- InGaZnO$_4$ with an amorphous structure, H atom (neighbours Ga at 1.66 Å (which has 3 O), Zn at 1.86 Å (3 O); nearest O at 2.74 and 2.77 Å) at an O vacancy holding one H (charge +1; as H on metal; the missing O was bonded to 1 In, 1 Ga and 1 Zn; nearest metals Ga at 2.0 Å, Zn at 2.0 Å, In at 2.5 Å, Zn at 3.2 Å and In at 3.4 Å): r2SCAN meta-GGA (remark: such values missed their lab check, which had only other elements; a learned potential made the glass) ²H quadrupole coupling constant C_Q 0.050 MHz, η (EFG) 0.52
- clean (2×1)-reconstructed Si$_{0.75}$Ge$_{0.25}$(001) under −1.0% epitaxial strain, matched to Si, reaction SiH3CH3(g) → SiH2CH3* + H* (dissociative adsorption; SiH2CH3 goes to the Ge atom and H to the Si atom) at the two atoms of one dimer (bare Si and bare Ge), 2.36 nm² cell: transition-state theory on r2SCAN+rVV10 (remark: this method missed its lab check on barriers; one random arrangement of the alloy) log10 of the rate in s⁻¹ per unoccupied site for gas-phase reactant at 1 Torr crossing the barrier at 400 °C 3.0, log10 of the rate in s⁻¹ per unoccupied site for gas-phase reactant at 1 Torr crossing the barrier at 600 °C 2.8, log10 of the rate in s⁻¹ per unoccupied site for gas-phase reactant at 1 Torr crossing the barrier at 800 °C 2.8, log10 of the rate in s⁻¹ per unoccupied site for gas-phase reactant at 1 Torr crossing the barrier at 1000 °C 2.8, log10[k(400 °C)/s⁻¹], starting from the adsorbed state 9.1, log10[k(600 °C)/s⁻¹], starting from the adsorbed state 9.9
- a free-standing (111) film of 5 cation layers cut from monoclinic (P21/c) ZrO2, with 4 × (O replaced by 2 F) on each face per 49 Å² cell: r2SCAN+rVV10 (remark: not checked against measurements; the k-mesh can miss a band edge) electron affinity from the bulk CBM, averaged over both surfaces 5.63 eV
- gaseous B2Br4⁻, doublet, anion of: diboron tetrabromide: ωB97X-D3(BJ) charge on each bromine atom by Hirshfeld partitioning -0.19 e, charge on each boron atom by Hirshfeld partitioning -0.12 e, Hirshfeld spin population on each Br atom 0.07, Hirshfeld spin population on each B atom 0.35
- wurtzite CoO(0001) with 5.7 bridging OH per nm² (a model of cobalt's native oxide), reaction [C5H7O2]* + HfCl4 → Cl* + [C5H7O2]HfCl3* at a full inhibitor layer of acetylacetone (enol) (bound by Hacac + OH* → C5H7O2* + H2O; 2.8 per nm²), 1.40 nm² cell: optB88-vdW//r2SCAN+rVV10 (remark: not checked against measurements; from a constrained structure, not a true saddle; this method nearly closes the oxide's gap) TS energy relative to separated reactants -1.48 eV, transition-state energy relative to the adsorbed state 0.68 eV
- clean (110) facet of Mo, reaction MoO2Cl2 → MoO2Cl2* (between the inhibitors) at a full inhibitor layer of ethanol (bound by EtOH → C2H5O* + ½ H2; 5.9 per nm²), 1.54 nm² cell: rev-vdW-DF2//r2SCAN+rVV10 (remark: not checked against measurements; the inhibitors move aside, over an unknown barrier) energy change of reaction from isolated reactants to adsorbed products -2.69 eV
- Ne + Kr system (two neutral atoms in free space), lowest electronic state found, relative to the separate atoms: scalar-relativistic Hartree-Fock (remark: the same calculation in r2SCAN missed its lab check on noble gases' repulsion below 80 eV) interaction potential at an internuclear distance of 1.6 Å 9.642 eV, interaction potential at an internuclear distance of 1.8 Å 4.936 eV, interaction potential at an internuclear distance of 2 Å 2.462 eV, interaction potential at an internuclear distance of 2.2 Å 1.208 eV, interaction potential at an internuclear distance of 2.4 Å 0.587 eV, interaction potential at an internuclear distance of 2.6 Å 0.283 eV
- N-doped amorphous Ga-Zn-O (one N_O, Ga:Zn = 1:1), at an O site originally bonded to Ga at 1.89 Å, Zn at 1.94 Å, Zn at 1.97 Å, Zn at 2.05 Å: HSE06 hybrid DFT (remark: a learned potential made the glass; not checked against measurements, and a related check on crystals missed; one site in one model) charge-state transition level (+1/−1) referenced to the VBM 1.39 eV